Simulation summary

At the r²SCAN level, an O atom (of a hydroxyl; neighbours Ga at 2.12 Å (which has 5 O), In at 2.23 Å (6 O), In at 2.27 Å (5 O); H at 0.964 Å; 0.96 Å from the defect) at interstitial H (charge +1; as a hydroxyl; nearest metals In at 2.6 Å, Ga at 2.6 Å, In at 3.0 Å, Ga at 3.0 Å and Zn at 3.5 Å) in amorphous InGaZnO4 of low density (5.53 g/cm³) (remark: not checked against measurements; a learned potential made the glass; includes a lasting rearrangement of the glass; without the cell's charged background, about 0.2 eV higher per unit of positive charge; with the core hole its sign may differ) shows an initial-state O 1s binding-energy shift (relative to its element's mean in the defect-free film) of 0.65 eV and an initial-state O 1s binding-energy shift (relative to the same atom without the defect) of 1.05 eV.